monoclinic CrLiGeTe3 (P2_1/m); r2SCAN+rVV10; net magnetization: 0.0 μB/atom
SrIrO3 (P-1), 193Ir Mössbauer spectrum; r2SCAN; average Mössbauer isomer shift (IS) referenced to iridium metal: -1.16 mm/s
Fe2CuAl (I4/mmm); r2SCAN; number of 3d electrons per iron atom in filled states: 6.8; EF-referenced center of mass of the occupied Fe 3d partial DOS: -2.69 eV; number of 3d electrons per copper atom in filled states: 9.7; EF-referenced center of mass of the occupied Cu 3d partial DOS: -3.73 eV; number of 3p electrons per aluminum atom in filled states: 2.7; EF-referenced center of mass of the occupied Al 3p partial DOS: -3.92 eV
hexagonal SnMgSc (P6_3/mmc), 119Sn Mössbauer spectrum; r2SCAN; δ(Sn) relative to CaSnO3 or SnO2: 1.72 mm/s; Sn quadrupole splitting: -0.24 mm/s; Vzz(Sn): 2.85 ×10²¹ V/m²; electric field gradient asymmetry η at the tin nucleus: 0.00
monoclinic C7H10F6O4 (C2/c); r2SCAN+rVV10; E_f: -0.9 eV atom⁻¹
hexagonal Ti6SiBi2 (P-62m); r2SCAN; average partial charge on titanium by Bader partitioning: 0.98 e; average partial charge on silicon by Bader partitioning: -2.49 e; average partial charge on bismuth by Bader partitioning: -1.70 e
rhombohedral WCoCa2O6 (R3); r2SCAN+U; number of 3d electrons per cobalt atom in filled states: 7.2; DOS-weighted average of E − E_VBM over occupied Co 3d states: -2.53 eV; number of 5d electrons per tungsten atom in filled states: 3.0; DOS-weighted average of E − E_VBM over occupied W 5d states: -5.09 eV; number of 2p electrons per oxygen atom in filled states: 5.1; DOS-weighted average of E − E_VBM over occupied O 2p states: -3.11 eV
CeMn(AsO4)2 (I-4m2); r2SCAN+U; energy above the ground-state hull: 22 meV/atom; ρ: 5.06 g/cm^3
tetragonal ZnMg8 (I4/mmm); r2SCAN; spectral width of the indefinite-permittivity range: 0.00 eV; interband ε2 averaged over 800–2500 nm: 58
tetragonal Zn5Ni4Nb (P4/mmm); r2SCAN; spectral width of the indefinite-permittivity range: 0.00 eV; interband ε2 averaged over 800–2500 nm: 42
triclinic MoMgLa2O6 (P-1); r2SCAN+U; ∂Eg/∂p: -2.1 meV/GPa; computed band gap volume deformation potential: 0.32 eV; computed dE_g^dir/d ln V: 0.17 eV; log-log slope of magnetic moment versus volume: 0.23; bulk modulus of elasticity: 149 GPa
orthorhombic ZrCuRbS3 (Cmcm); r2SCAN; shear modulus G: 28.8 GPa; modulus of elasticity: 70.8 GPa; Poisson ratio: 0.23; ρ: 4.09 g/cm^3; bulk modulus of elasticity: 39.9 GPa; universal anisotropy index (5G_V/GR + KV/KR − 6): 1.4
orthorhombic SnInAg (Ima2); r2SCAN; volume: 23 Å^3/atom
rhombohedral Sn4PtPd2 (R-3m); r2SCAN; E_f: -0.5 eV atom⁻¹
CuInAl (P4/nmm); r2SCAN; imaginary part of the dielectric constant due to interband transitions at 3 eV: 13; imaginary part of the dielectric constant due to interband transitions at 5 eV: 4.3
Y2CuGe4O12 (P-1); r2SCAN; bulk-to-shear modulus ratio: 2.35; longitudinal wave velocity: 5.77 km/s; S-wave velocity VS: 3.01 km/s; Debye-averaged speed of sound: 3.36 km/s; ΘD: 423 K; κ_min: 1.2 W m⁻¹ K⁻¹
La2IrGa8 (P4/mmm); r2SCAN; ε′(633 nm): -5.7; imaginary part of the dielectric function at 633 nm: 23
clinopyroxene CoSrGe2O6; r2SCAN+U; largest on-site spin moment (sphere-integrated): 2.64 μ_B
orthorhombic TaCa2N3 (Cmc2_1); r2SCAN; number of 5d electrons per tantalum atom in filled states: 2.9; DOS-weighted average of E − E_VBM over occupied Ta 5d states: -2.61 eV; number of 2p electrons per nitrogen atom in filled states: 4.5; DOS-weighted average of E − E_VBM over occupied N 2p states: -1.58 eV
rhombohedral TiScAs2 (R-3m); r2SCAN; Sc-3d N(EF) per eV per Sc atom: 0.31; Ti-3d N(EF) per eV per Ti atom: 1.32; As-4s N(EF) per eV per As atom: 0.005; As-4p N(EF) per eV per As atom: 0.098
tetragonal Cr4Zr4Si7 (I4/mmm); r2SCAN; bulk elastic modulus: 135 GPa
AgInZrTe3 (P21/m); r2SCAN+rVV10; volume: 29 Å^3/atom
SrMgZnSn2 (I-4m2); r2SCAN; electronic density of states N(EF) with SO coupling: 0.27 per eV per atom
monoclinic Hf2MnS4 (C2/m); r2SCAN; electronic density of states N(EF) with SO coupling: 0.27 per eV per atom; E_coh with spin-orbit coupling: 5.41 eV atom⁻¹